First-principles data

a-InGaZnO$_4$ cooled at a rate of 270 × 10¹² K/s, In atom (bonded to 5 O; 3.11 Å from the defect) at interstitial H (charge +1; as a hydroxyl; nearest metals Zn at 2.5 Å, In at 2.8 Å, In at 2.8 Å, Ga at 3.0 Å and In at 3.1 Å)
functional: HSE06 on r2SCAN geometries
remark: such values missed their lab check, which had only other elements; a learned potential made the glass
quadrupole coupling constant C_Q of ¹¹⁵In: 183 MHz